Relaxed structures from a DFT study of interstitial In near the interface of amorphous Al2O3 on amorphous InGa3Zn2O8

They can include metastable forms and reference structures, such as a clean host or a free molecule. Learned potentials proposed many of the starting structures, and made any amorphous part.

A periodic cell (Al104Ga60In21O316Zn40, charge +2, net moment 1 μB), relaxed in HSE06:
541
Lattice="11 11 0 -11 11 0 0 0 25.3497" pbc="T T T"
Ga -2.642 3.873 0.209
O -3.166 9.346 0.211
O 7.89 9.374 0.205
O 0.242 9.872 0.243
Ga -2.591 14.822 0.171
O 0.277 20.885 0.284
In 2.553 3.903 0.414
In 2.572 14.898 0.355
O -5.406 7.189 0.723
Zn -3.505 11.286 0.667
Zn 7.54 11.306 0.707
Zn -7.407 11.668 0.67
Zn 3.584 11.682 0.666
Ga -1.452 9.05 0.909
Ga -5.378 16.2 0.946
Ga -1.409 20.077 0.902
O 6.03 7.178 1.01
Ga 3.225 7.285 1.044
Ga 5.547 16.242 0.951
Ga 3.421 18.318 1.001
O 3.761 5.499 1.082
O -2.048 16.386 1.106
O 3.686 16.453 1.126
O -2.106 5.432 1.181
In -0.1 6.141 1.219
O 1.408 7.698 1.203
O -5.187 14.174 1.205
O 5.767 14.185 1.187
In -0.05 17.157 1.178
O 1.492 18.692 1.204
O -1.87 13.714 1.47
O -1.989 2.819 1.591
Zn 0.089 13.852 1.591
Zn -0.039 2.859 1.679
O 0.404 11.931 1.692
O -8.009 13.31 1.678
O 2.924 13.31 1.669
O 0.339 0.962 1.758
O -7.744 10.127 1.769
O 3.279 10.12 1.76
Zn -9.588 9.689 1.911
Zn 1.416 9.797 1.85
O -2.035 10.505 2.116
O 8.966 10.512 2.16
O -4.696 11.383 2.211
O 6.294 11.366 2.209
O -1.169 7.763 2.319
O -1.174 18.753 2.286
O 0.757 4.485 2.352
O 0.7 15.51 2.378
Ga -4.911 13.124 2.649
Ga 6.031 13.116 2.61
O 3.949 7.774 2.724
Zn -2.684 17.299 2.725
O -5.045 5.514 2.8
Zn -2.745 6.416 2.781
O -7.123 7.801 2.78
O -4.963 16.435 2.827
Ga 5.705 7.283 2.987
O -3.8 7.989 3.109
Ga -0.71 11.349 3.05
Zn -2.294 3.723 3.223
Ga 10.248 11.402 3.158
Zn -2.083 14.487 3.155
Ga -5.436 7.287 3.34
O 7.348 7.914 3.524
Ga -7.176 9.882 3.476
Ga 3.849 9.942 3.47
In -3.737 9.986 3.452
In 7.287 10.023 3.498
Ga -8.154 13.026 3.457
Ga 2.796 13.038 3.459
O 0.357 9.814 3.559
O 0.318 20.823 3.621
O 4.621 13.556 3.848
O 0.961 6.727 3.902
Ga -0.307 8.058 3.937
O -6.316 13.532 3.887
O -3.633 13.491 3.938
O 7.268 13.534 3.903
Zn 4.708 15.6 3.901
Ga -0.422 19.095 3.944
Zn -6.202 15.575 3.958
Ga 1.278 4.831 4.093
O 2.821 11.377 4.149
Ga 1.175 15.848 4.12
O 0.835 17.775 4.114
O -8.154 11.374 4.159
O -0.991 12.765 4.218
O -2.074 16.077 4.155
O -0.978 1.912 4.273
O -2.303 5.255 4.31
Zn 2.808 7.152 4.265
Zn 2.739 18.156 4.344
O -5.602 9.754 4.387
O 5.407 9.81 4.393
O 1.83 3.011 4.578
O 1.701 13.943 4.588
O 3.157 5.27 4.722
O 3.027 16.214 4.664
O -2.416 10.617 4.95
O 8.672 10.786 4.903
O -8.06 8.939 5.045
O 2.944 8.925 4.988
Zn -9.425 10.336 5.112
Zn 1.539 10.333 5.096
O -5.907 7.219 5.17
O 5.296 7.305 5.229
Ga -2.699 12.436 5.183
Ga 8.284 12.617 5.16
O -0.991 7.995 5.611
Ga -5.592 13.409 5.625
Ga 5.447 13.483 5.553
O 5.868 15.286 5.615
O -1.329 19.073 5.557
O -5.1 15.216 5.702
O 0.538 4.702 5.842
Zn -0.144 13.729 5.766
Zn -0.332 2.943 5.904
In -3.03 15.54 5.926
O 0.466 15.642 5.874
Ga -6.391 8.862 5.985
Ga 4.53 8.865 5.99
O 6.625 12.169 6.035
In -3.527 18.374 6.029
O -4.363 12.159 6.124
In -3.224 5.005 6.19
Zn 4.792 5.867 6.39
Zn 4.779 16.864 6.442
O -2.279 2.884 6.508
O -2.134 13.709 6.484
In 2.413 14.876 6.548
Zn -0.284 17.333 6.521
In 2.422 3.86 6.556
Zn -0.281 6.338 6.584
In -1.923 9.528 6.702
In 9.332 9.878 6.707
O 0.496 10.29 6.657
O 4.031 13.46 6.737
O 0.525 21.278 6.693
O -7.001 13.436 6.795
O 4.564 10.438 6.99
O -6.453 10.451 7.003
O 7.245 9.232 7.096
O -3.948 9.144 7.214
O -2.051 16.886 7.195
Ga 6.326 10.839 7.303
Ga -4.678 10.812 7.419
O 1.27 18.058 7.426
O 0.945 2.453 7.466
O -1.837 5.712 7.463
O 1.298 7.077 7.477
O 0.98 13.425 7.452
O -4.718 6.002 7.677
O 6.22 6.299 7.698
O 3.576 16.111 7.744
O 3.647 5.109 7.753
O -6.819 8.059 7.814
Ga 0.804 8.762 7.765
Zn 1.45 11.544 7.815
Zn -9.517 11.572 7.835
Ga 0.842 19.726 7.843
O 4.099 8.124 7.88
O -2.224 11.218 8.114
O 8.908 11.343 8.163
Ga 4.457 12.944 8.441
O -0.911 19.834 8.446
O -0.927 8.828 8.469
Ga -6.557 12.938 8.506
In -2.973 13.211 8.512
In 8.05 13.277 8.518
O 6.154 12.181 8.642
Zn 2.808 6.725 8.721
Ga -7.136 9.804 8.68
Ga 3.815 9.866 8.691
O -4.88 12.182 8.718
Zn 2.844 17.693 8.715
In -4.845 7.824 8.794
O 1.942 9.668 8.84
O -3.936 15.054 8.767
O -8.988 9.609 8.866
O -7.832 11.742 8.928
O 3.19 11.751 8.913
Ga -5.628 15.868 8.877
Ga 5.456 15.846 8.996
O -3.876 4.018 9.142
In 5.973 7.837 9.089
Zn -2.333 16.248 9.056
Ga 0.377 2.762 9.243
Ga 0.323 13.77 9.188
Zn -2.235 5.177 9.256
O -1.395 14.305 9.465
O -1.336 3.251 9.56
O -5.502 9.72 9.62
O 5.475 9.778 9.64
O 4.475 14.317 9.648
O 0.274 0.899 9.744
O 0.204 11.915 9.705
O -6.503 14.328 9.69
Ga -1.44 10.958 9.809
O 1.572 14.964 9.835
O 1.612 3.979 9.858
Ga -1.521 7.928 9.948
Ga 9.597 11.021 9.894
Ga -1.536 18.945 9.917
O -6.157 6.311 9.989
O 4.812 6.263 10.032
O -3.233 7.304 9.973
O -3.242 18.295 9.975
O -0.953 17.234 10.189
O -0.947 6.258 10.394
Zn -9.043 11.093 10.419
Zn 1.897 11.109 10.385
O 2.065 6.939 10.635
Zn -4.716 11.254 10.59
Zn 6.308 11.325 10.567
O -2.793 12.073 10.567
O 8.206 12.076 10.608
O 2.011 17.943 10.585
Ga 3.053 14.37 10.822
Ga 3.075 3.365 10.859
O -1.232 9.5 10.999
O -1.237 20.495 10.993
In 0.712 5.416 11.227
In 0.65 16.413 11.158
O -8.004 9.781 11.32
O 2.975 9.8 11.277
O -8.55 12.765 11.538
O 2.427 12.764 11.507
In -1.831 2.652 11.721
In -1.845 13.622 11.694
Zn -3.145 6.33 11.772
Ga 4.415 6.338 11.845
Zn -3.172 17.311 11.767
Ga 4.469 17.356 11.8
Ga 2.186 8.299 11.906
Ga 2.189 19.267 11.883
O 3.574 15.665 12.04
O -0.001 3.572 12.092
O 3.537 4.663 12.093
O -5.682 12.01 12.091
O 5.323 12.042 12.075
O -0.041 14.569 12.051
O -2.835 15.459 12.139
O -2.808 4.476 12.171
O -4.908 6.924 12.436
O 6.063 6.964 12.387
Zn 3.693 11.139 12.504
Zn -7.3 11.099 12.57
O -0.696 1.075 12.814
Ga 1.084 1.54 12.821
O -0.702 12.069 12.818
Ga 1.077 12.529 12.808
Ga -1.141 9.126 12.867
Ga -1.144 20.109 12.857
O 3.477 7.484 12.997
O -2.494 7.869 12.972
O 0.63 8.348 13.005
O 3.488 18.461 12.967
O -2.502 18.852 12.952
O 0.624 19.334 12.979
O 0.667 5.671 13.321
O 0.633 16.665 13.263
Ga -4.806 12.853 13.432
Ga 6.201 12.865 13.428
O -9.019 11.047 13.515
O 1.995 11.047 13.492
Ga -4.245 8.255 13.572
Ga 6.746 8.257 13.559
O -2.962 13.111 13.619
O 8.044 13.114 13.632
O -5.007 14.663 13.689
O 6.003 14.671 13.706
O -4.432 10.047 13.805
O 6.578 10.048 13.795
Zn -6.888 15.101 13.813
Al -3.176 15.089 13.838
Al 0.145 15.077 13.827
Zn 4.125 15.133 13.777
Al -3.168 4.102 13.858
Al 0.167 4.084 13.873
O 1.371 13.809 14.026
O 1.383 2.802 14.056
Al 0.723 7.089 14.301
Al 0.714 18.068 14.263
O 9.721 10.033 14.437
O -1.273 10.038 14.457
O -1.457 4.034 14.608
Ga -1.547 11.952 14.586
Ga 9.455 11.955 14.583
O -1.464 15.036 14.59
O -3.488 5.618 14.816
Al -7.246 7.505 14.823
Al 3.755 7.507 14.842
O -3.495 16.611 14.795
O 4.217 5.712 15.021
O 4.22 16.714 15.015
O -5.213 7.623 15.109
O 5.789 7.615 15.1
O -7.596 9.309 15.089
O 3.416 9.312 15.091
Al 2.05 10.479 15.137
O -5.47 12.364 15.139
O 5.538 12.366 15.132
Al -8.964 10.475 15.16
O 2.112 6.827 15.296
O -0.65 7.3 15.348
Al -4.506 10.848 15.344
Al 6.502 10.851 15.332
O 2.105 17.811 15.253
O -0.654 18.29 15.314
O 3.323 3.439 15.543
O 3.323 14.439 15.512
Al -5.11 5.805 15.641
Al -5.11 16.792 15.636
Al -2.208 6.509 15.749
Al -2.207 17.494 15.73
Al 1.51 2.522 15.832
Al 1.51 13.523 15.807
O -0.431 1.918 15.881
O 0.854 4.309 15.875
Al 2.553 5.146 15.874
O -2.914 11.39 15.92
O 8.094 11.384 15.918
O -0.426 12.92 15.865
O 0.849 15.305 15.864
Al 2.553 16.141 15.853
Al -1.02 20 15.934
Al -1.015 9.01 15.966
O 0.73 9.657 16.025
O 2.334 11.962 16.035
O 0.704 20.656 16.042
O -2.704 8.232 16.097
O -8.675 11.961 16.052
O -2.698 19.219 16.089
Al -6.171 13.702 16.191
Al 4.833 13.715 16.17
Al -1.137 3.577 16.388
Al -1.128 14.577 16.376
O -5.228 9.807 16.541
O 5.786 9.805 16.53
O -5.136 15.13 16.492
O 5.859 15.143 16.496
Al 6.636 8.214 16.741
Al -6.894 9.356 16.738
Al 4.12 9.362 16.73
Al -4.367 8.224 16.755
O -1.944 5.198 16.945
O -1.945 16.193 16.936
O -2.835 2.889 16.965
O -6.911 7.643 17
O 4.107 7.651 17.015
O -2.825 13.886 16.963
O -4.251 6.387 17.189
O -4.252 17.377 17.181
Al -3.615 4.44 17.367
Al -3.612 15.429 17.366
Al -2.941 12.226 17.484
Al 8.062 12.226 17.478
O 2.659 5.312 17.618
O -8.054 10.197 17.637
O 2.977 10.208 17.642
O 2.647 16.311 17.596
O -6.612 12.945 17.676
O 4.403 12.956 17.661
O 1.635 2.581 17.773
Al 1.223 9.632 17.752
O 1.64 13.574 17.758
Al 1.196 20.627 17.776
Al -8.238 12.027 17.917
Al 2.781 12.037 17.901
O -0.721 9.132 18.077
Al 2.934 17.978 18.145
O -0.724 20.127 18.124
O -0.58 3.486 18.197
Al 2.945 6.984 18.158
O 1.491 7.975 18.239
O -0.569 14.483 18.191
O 1.479 18.963 18.243
O -4.367 11.639 18.342
O 6.636 11.626 18.333
Al 1.283 15.343 18.336
Al 1.291 4.344 18.358
Al 0.018 1.818 18.535
O -4.063 8.547 18.481
O 6.937 8.54 18.466
O -1.526 11.832 18.472
O 9.453 11.829 18.494
Al 0.035 12.813 18.528
O 0.227 5.741 18.61
O -10.012 11.227 18.579
O 1.008 11.214 18.575
O 0.22 16.738 18.615
Al -3.649 6.847 18.943
Al -3.658 17.838 18.933
Al -1.436 5.075 18.95
Al -0.148 7.45 18.954
Al -1.437 16.067 18.953
Al -0.16 18.447 18.969
O -3.393 4.799 19.088
O -1.901 6.882 19.084
O -3.404 15.787 19.091
O -1.914 17.867 19.087
Al -5.784 12.559 19.218
Al 5.238 12.572 19.205
Al -1.436 10.263 19.326
Al -4.527 10.075 19.395
Al 6.481 10.075 19.366
Al 9.545 10.258 19.353
O -6.19 9.369 19.638
O 4.848 9.353 19.695
O -7.52 11.935 19.673
O 3.503 11.947 19.661
O 3.547 6.81 19.79
O 3.571 17.8 19.761
O 2.007 15.242 20.049
O 2.001 4.246 20.08
O -4.932 6.454 20.109
O 6.058 6.454 20.105
O -4.991 13.935 20.149
O 6.068 13.92 20.126
O 0.575 1.911 20.245
O -2.927 10.108 20.215
O 8.046 10.058 20.235
O 0.595 12.89 20.24
Al 1.111 11.139 20.465
Al -9.92 11.164 20.471
Al -4.762 15.715 20.531
Al 6.253 15.71 20.521
Al -5.997 7.847 20.623
O -8.817 9.744 20.591
O 2.248 9.739 20.623
O -5.192 11.475 20.624
O 5.812 11.477 20.624
O -1.12 4.703 20.672
O 0.289 7.511 20.674
Al 5.008 7.836 20.672
O -0.438 10.311 20.745
Al -7.141 10.467 20.671
Al 3.915 10.507 20.677
O -1.124 15.689 20.674
O 0.267 18.498 20.691
Al 3.03 5.51 20.84
Al 3.051 16.499 20.806
O -0.47 21.345 20.774
Al 1.401 3.038 21.25
Al 1.444 14.021 21.219
O 4.47 15.597 21.384
O 4.469 4.669 21.475
Al 0.123 5.84 21.518
Al 1.835 8.137 21.539
Al -4.355 12.828 21.475
Al 6.674 12.831 21.471
Al 0.156 16.806 21.52
Al 1.815 19.15 21.526
O -4.66 8.628 21.584
O 6.331 8.556 21.705
O 1.869 6.24 21.936
O 3.697 8.104 21.946
O -7.318 8.206 21.875
Al 7.701 9.55 21.902
Al -3.293 9.591 21.873
O -2.68 13.349 21.942
O 1.907 17.257 21.904
O -3.719 4.867 22.035
O 8.348 13.332 21.983
O -3.733 15.894 22.043
Al -2.051 15.205 22.122
Al -2.023 4.221 22.151
O 2.805 13.406 22.233
O -9.901 11.412 22.27
O 1.108 11.387 22.266
O -8.225 13.455 22.265
O 0.492 3.971 22.399
O 0.574 14.992 22.362
O -6.998 10.936 22.477
O 4.035 10.895 22.498
Al -0.279 10.163 22.559
Al 4.237 14.366 22.63
Al -0.274 21.18 22.584
O -1.143 6.035 22.75
O -1.812 9.055 22.697
Al -6.779 14.386 22.672
O -1.793 20.048 22.705
O -3.8 11.102 22.848
O 5.726 13.442 22.84
O -1.095 16.998 22.774
O 7.204 11.068 22.876
O -5.297 13.444 22.85
O 0.902 8.814 23.033
Al -8.431 11.821 23.041
Al 2.588 11.785 23.03
O 0.912 19.832 23.04
Al -4.355 5.755 23.436
O -5.918 6.401 23.438
Al -2.465 12.37 23.433
Al -1.696 7.471 23.519
Al -6.726 7.911 23.478
Al -5.533 10.801 23.503
Al 8.526 12.334 23.459
Al -4.314 16.767 23.476
Al -1.626 18.462 23.513
Al 4.289 7.927 23.562
Al 5.485 10.781 23.554
O 5.158 6.46 23.768
O -0.969 11.473 23.835
O 10.036 11.468 23.881
O -1.641 14.7 23.883
O -1.662 3.782 23.95
O -3.357 7.105 24.024
Al 0.119 14.94 24.018
O -3.283 18.102 24.02
Al 0.103 3.949 24.074
O -5.558 9.143 24.131
O 5.452 9.14 24.251
O -6.878 14.473 24.433
O 4.121 14.474 24.387
O 2.928 8.022 24.695
O -8.844 11.543 24.696
O 2.166 11.493 24.681
O 2.953 19.011 24.65
O -4.31 4.575 24.825
Al 1.076 8.382 24.772
O -3.414 12.91 24.844
Al -5.226 13.577 24.764
Al 5.771 13.593 24.753
O -4.264 15.544 24.82
Al 1.135 19.39 24.783
O -5.805 11.841 24.91
O 5.181 11.865 24.913
O 7.592 12.913 24.866
O 0.982 5.141 25.025
O -0.695 7.676 24.976
Al -4.376 8.177 25.039
O 0.618 13.56 25.006
O 0.977 16.11 25.004
O -0.636 18.689 24.973
O 0.579 2.585 25.087
Al 6.711 8.159 25.055
Al 0.445 0.744 25.226
Al 0.442 11.724 25.153
